{"compound": "bare W(110) surface versus an amorphous Si3N4 surface with 4.3 NH2 per nm² and 4.3 NH per nm²", "system": "initial uptake of bis(cyclopentadienyl)dihydridomolybdenum after the inhibitor acetylacetone (enol) (100 Pa; a full layer wherever it stays), p_precursor = 10 Pa", "method": "transition-state theory on r²SCAN+rVV10 (no better than guessing on published processes)", "remark": "this method missed its lab check on sticking probabilities; first steps on ideal surfaces, not a film's selectivity; one patch of a glass that a learned potential made; the slab has a lower form; this approach missed its lab check on selectivity; uptake on W(110) may be too high", "log10 of the W(110)/Si3N4 uptake rate ratio at 150 °C": -5.8, "log10 of the W(110)/Si3N4 uptake rate ratio at 250 °C": -4.6, "log10 of the W(110)/Si3N4 uptake rate ratio at 350 °C": -3.8}